{"formula": "Zn2P2O7", "sg": "C2/c, #15", "xc": "r²SCAN+rVV10", "pressure derivative of the average refractive index (dn/dP) [10⁻³ per GPa]": 7.70, "maximum stress-optic coefficient [per TPa]": 9.3, "max. AOFM for longitudinal acoustic waves [10⁻¹⁵ s³/kg]": 7.90, "highest value of the Brillouin figure n⁷p²/(ρv) [10⁻⁹ m² s/kg]": 61.7}
{"formula": "KYCdTe3", "sg": "Cmcm, #63", "xc": "r²SCAN+rVV10", "pressure derivative of the average refractive index (dn/dP) [10⁻³ per GPa]": 55.38, "maximum stress-optic coefficient [per TPa]": 46.39, "max. AOFM for longitudinal acoustic waves [10⁻¹⁵ s³/kg]": 272.9, "highest value of the Brillouin figure n⁷p²/(ρv) [10⁻⁹ m² s/kg]": 1799.8}
{"formula": "RbHI2", "sg": "C2/m, #12", "xc": "r²SCAN+rVV10", "pressure derivative of the average refractive index (dn/dP) [10⁻³ per GPa]": 81.23, "maximum stress-optic coefficient [per TPa]": 87, "max. AOFM for longitudinal acoustic waves [10⁻¹⁵ s³/kg]": 179.18, "highest value of the Brillouin figure n⁷p²/(ρv) [10⁻⁹ m² s/kg]": 1600.3}
{"formula": "K2ZnSnSe4", "sg": "I-42m, #121", "xc": "DFT-r2SCAN", "pressure derivative of the average refractive index (dn/dP) [10⁻³ per GPa]": 39.27, "maximum stress-optic coefficient [per TPa]": 31.75, "max. AOFM for longitudinal acoustic waves [10⁻¹⁵ s³/kg]": 51.2}
{"formula": "KAuI2", "sg": "I-42m, #121", "xc": "r²SCAN+rVV10", "pressure derivative of the average refractive index (dn/dP) [10⁻³ per GPa]": 113.98, "max. AOFM for longitudinal acoustic waves [10⁻¹⁵ s³/kg]": 652.2, "highest value of the Brillouin figure n⁷p²/(ρv) [10⁻⁹ m² s/kg]": 3545.3}
{"formula": "ZnTe", "sg": "F-43m", "xc": "r²SCAN+rVV10", "pressure derivative of the average refractive index (dn/dP) [10⁻³ per GPa]": -3.71, "maximum stress-optic coefficient [per TPa]": 32.36, "max. AOFM for longitudinal acoustic waves [10⁻¹⁵ s³/kg]": 11.9, "highest value of the Brillouin figure n⁷p²/(ρv) [10⁻⁹ m² s/kg]": 35.7}
{"formula": "orthorhombic BaF2", "sg": "Pnma", "xc": "r²SCAN+rVV10", "pressure derivative of the average refractive index (dn/dP) [10⁻³ per GPa]": 5.66, "maximum stress-optic coefficient [per TPa]": 1.3, "max. AOFM for longitudinal acoustic waves [10⁻¹⁵ s³/kg]": 2.02, "highest value of the Brillouin figure n⁷p²/(ρv) [10⁻⁹ m² s/kg]": 50.0}
{"formula": "RbF2", "sg": "I4/mmm, #139", "xc": "DFT-r2SCAN", "pressure derivative of the average refractive index (dn/dP) [10⁻³ per GPa]": 28.95, "max. AOFM for longitudinal acoustic waves [10⁻¹⁵ s³/kg]": 63.12, "highest value of the Brillouin figure n⁷p²/(ρv) [10⁻⁹ m² s/kg]": 817.7}
{"formula": "NaInO2", "sg": "R-3m", "xc": "DFT-r2SCAN", "pressure derivative of the average refractive index (dn/dP) [10⁻³ per GPa]": -1.79, "maximum stress-optic coefficient [per TPa]": 3.59, "max. AOFM for longitudinal acoustic waves [10⁻¹⁵ s³/kg]": 1.65, "highest value of the Brillouin figure n⁷p²/(ρv) [10⁻⁹ m² s/kg]": 30.2}
{"formula": "Ca2PCl", "sg": "R-3m", "xc": "r²SCAN+rVV10", "pressure derivative of the average refractive index (dn/dP) [10⁻³ per GPa]": 21.09, "maximum stress-optic coefficient [per TPa]": 7.8, "max. AOFM for longitudinal acoustic waves [10⁻¹⁵ s³/kg]": 16.78, "highest value of the Brillouin figure n⁷p²/(ρv) [10⁻⁹ m² s/kg]": 804.1}
{"formula": "Tl4SrV2O8", "sg": "I4_1/a, #88", "xc": "r²SCAN+rVV10", "pressure derivative of the average refractive index (dn/dP) [10⁻³ per GPa]": 37.73, "maximum stress-optic coefficient [per TPa]": 27.24, "max. AOFM for longitudinal acoustic waves [10⁻¹⁵ s³/kg]": 131.6, "highest value of the Brillouin figure n⁷p²/(ρv) [10⁻⁹ m² s/kg]": 1862.3}
{"formula": "CsVO3", "sg": "Pbcm, #57", "xc": "r²SCAN+rVV10", "pressure derivative of the average refractive index (dn/dP) [10⁻³ per GPa]": 24.39, "maximum stress-optic coefficient [per TPa]": 8.9, "max. AOFM for longitudinal acoustic waves [10⁻¹⁵ s³/kg]": 31.59, "highest value of the Brillouin figure n⁷p²/(ρv) [10⁻⁹ m² s/kg]": 440.2}
{"formula": "SrGeSeS", "sg": "P2_1, #4", "xc": "r²SCAN+rVV10", "pressure derivative of the average refractive index (dn/dP) [10⁻³ per GPa]": 49.62, "maximum stress-optic coefficient [per TPa]": 77.74, "max. AOFM for longitudinal acoustic waves [10⁻¹⁵ s³/kg]": 268.62, "highest value of the Brillouin figure n⁷p²/(ρv) [10⁻⁹ m² s/kg]": 4069}
{"formula": "NaAlTe2", "sg": "Fdd2, #43", "xc": "r²SCAN+rVV10", "pressure derivative of the average refractive index (dn/dP) [10⁻³ per GPa]": 69.66, "maximum stress-optic coefficient [per TPa]": 66.4, "max. AOFM for longitudinal acoustic waves [10⁻¹⁵ s³/kg]": 99.07, "highest value of the Brillouin figure n⁷p²/(ρv) [10⁻⁹ m² s/kg]": 1309.3}
{"formula": "Cs2S2", "sg": "P6_3/mmc, #194", "xc": "r²SCAN+rVV10", "pressure derivative of the average refractive index (dn/dP) [10⁻³ per GPa]": 69.06, "maximum stress-optic coefficient [per TPa]": 23, "max. AOFM for longitudinal acoustic waves [10⁻¹⁵ s³/kg]": 167.66, "highest value of the Brillouin figure n⁷p²/(ρv) [10⁻⁹ m² s/kg]": 563.6}
{"formula": "Tl2MoO4", "sg": "C2, #5", "xc": "r²SCAN+rVV10", "pressure derivative of the average refractive index (dn/dP) [10⁻³ per GPa]": 44.62, "maximum stress-optic coefficient [per TPa]": 51.63, "max. AOFM for longitudinal acoustic waves [10⁻¹⁵ s³/kg]": 166.9, "highest value of the Brillouin figure n⁷p²/(ρv) [10⁻⁹ m² s/kg]": 1048.8}